DFT results

Li2 O5 Si2 [No. 39]
functional: r2SCAN
magnetic moment: 0.00 μB/atom